Calculated properties

HI adsorbed on Si-terminated IrSi(011) (axes b < a < c) was studied in optB88-vdW//rev-vdW-DF2 (remark: the same calculation in rev-vdW-DF2 missed its lab check; some starts fell apart, so it may be short-lived), where its E_ads (negative if bound) equals -0.44 eV. Within LDA + Kubo-Greenwood on PBEsol geometries, random substitution of carbon by oxygen in WC (tungsten carbide) [P-6m2] (2.9 defects per 100 lattice sites, i.e. 6% of the C sublattice, static lattice, directionally averaged) (remark: not checked against measurements; over 15% unsure, as the sampled cells differ; the extrapolation to zero broadening is over 20% unsure; the cells have too few levels near the Fermi level for a sure extrapolation) is found to have an electrical resistivity in the T → 0 limit of 8.9 μΩ·cm and a ρ_res/c (c = defect concentration) of 3.0 μΩ cm per % of sites.